crystal, system, method, remark, length of the shortest oxygen–oxygen bond [Å], longest O-O bond distance [Å], H···A distance as acceptor A in O–H···A [Å], Δz above the uppermost heavy atom of the adsorbate-free surface [Å]
(101) face of alpha-cristobalite SiO2 carrying 4.9 hydroxyls per square nanometre as single silanols, "O atom (in C4H12NO3Si; bonded to 2 O; accepting an H bond from O) of the adsorbed product of the step O-SiH2(NEt2)* + O3 → O-SiH2(NEtCHMe-OOOH)* (earlier: SiH2(NEt2)2 binds at O-H and loses NEt2 as HNEt2), coverage 0.61 × 10¹⁴ cm⁻²", r2SCAN+rVV10, the product may have lower forms, 1.43, 1.45, 1.87, 2.0